Calculated properties

ordered In₀.₂₅Ga₀.₇₅Se, point defect Si_Ga (site 1 of 3) in a sheet, 16.7% Si / r2SCAN / height between the outermost atoms 4.952 Å / mean distance from the doped site to its 4 nearest neighbours 2.471 Å / change in area per atom 1.246 %
iron arsenide, (001) thin film, about 9 Å thick, with Bi for the outermost As / r2SCAN / net magnetic moment 1.0 μB per atom
Ca₄LaY₃Ir₄Zn₄ [C2] / r2SCAN / density of states within about 0.4 eV of the Fermi level 0.595 states/eV per atom / energy of mixing from CaLaIrZn and CaYIrZn in the Amm2 structure 0.902 meV/atom
Rb₂Cd₂OSe₂(010) surface [C2/m], 10.6 Å film / PBEsol / ionization potential 4.6 eV
TiGaF5 [C2/c], Cl substituting for F (site 3 of 3), 1 in 20 / PBEsol / lattice constant a 9.184 Å / lattice constant b 7.521 Å / lattice constant c 7.485 Å / mean distance from the doped site to its nearest neighbour 2.385 Å / change in volume per atom 5.226 %
HfNb₆AlC₄ [P6̄m2], neutral point defect Hf_Nb (site 2 of 3), 48-atom cell, from the pure elements / PBEsol / formation energy -0.4 eV
MnFe₃PdNi [Pm], point defect Co_Pd, 1 in 6 / HSE06 (remark: doubtful: a reported test of magnetic order or of stability may not show what is said of it) / net spin moment of the cell 88.82 μB / largest spin moment on one atom 3.946 μB
Mg2NiAg [Fm-3m] / HSE06 / density of states within about 0.4 eV of the Fermi level 0.323 states/eV per atom
Sc₄BiTe₂Se [P2/m], neutral point defect Bᵢ, 32-atom cell, from the pure elements / r2SCAN / formation energy 2.3 eV
Hf₂CN(110) surface [P4/nmm], 6.8 Å film / MACE-MPA-0 (machine-learned potential) / surface energy 1.8 J/m²
LaFe2Si, (11-20) film, about 8 Å thick (on the ordered crystal's own axes), with Ni for the outermost Fe / r2SCAN / density of states within about 0.2 eV of the Fermi level 0.705 states/eV per atom / spin polarisation near the Fermi level -23.78 % / largest spin moment on one atom 2.424 μB
Au₂AgCuIn(112̄0) surface [R3m], 4.5 Å film / r2SCAN / theoretical band gap 0.0 eV
PbCd₂SeTe₂(010) surface [Cm], 6.8 Å film / HSE12s / ionization potential 5.4 eV
ZrPd₂In, (110) thin film, about 7 Å thick, with Pb for the outermost In / HSE06 (remark: doubtful) / work function 4.1 eV
La₃Cu₄Zn₇ [C2/m], neutral point defect V_Zn (next to 3 Cu and 5 Zn), 28-atom cell, from the pure elements / PET-OMat-S (machine-learned potential) / formation energy 1.1 eV
CuPN₂ [I4̄2d], point defect Rh_P, 25% Rh / DSH (remark: doubtful) / theoretical widest gap near the Fermi level 1.601 eV
Sr2IrGe [Amm2], neutral Ir interstitial, 32-atom cell / OFR2 / density of states within about 0.4 eV of the Fermi level 0.590 states/eV per atom
Li₂MnSnSe₄ [I4̄] / HSE06 / theoretical widest gap near the Fermi level 2.562 eV / theoretical gap between filled and empty levels 2.562 eV / largest spin moment on one atom 4.468 μB [experimental value: Li2MnSnSe4 (orthorhombic): band gap = 2.03 eV]
In₃GaAl₂N₆(100) surface [C2], 9.9 Å film / r2SCAN+D3(BJ) / electron affinity 4.2 eV
MoBiF6 [R-3], Sb substituting for Bi, 1 in 4 / PBEsol / net spin moment of the cell 12 μB / largest spin moment on one atom 1.904 μB
VCr [Fd3̄m] / r2SCAN+rVV10 / density of states within about 0.2 eV of the Fermi level 0.941 states/eV per atom / mean Fermi velocity 4.500 10⁵ m/s
rubidium tin trichloride [R3̄], neutral point defect V_Rb, 30-atom cell / HSE06 / theoretical widest gap near the Fermi level 3.889 eV / theoretical gap between filled and empty levels 0.124 eV / net spin moment of the cell 1 μB / largest spin moment on one atom 0.140 μB
Ti₂TaZn₆ [P6/mmm] / PBEsol / density of states within about 0.4 eV of the Fermi level 0.689 states/eV per atom
CuClI(100) surface [P1̄], 8.1 Å film / r2SCAN+D4+SOC / density of states within about 0.2 eV of the Fermi level 1.022 states/eV per atom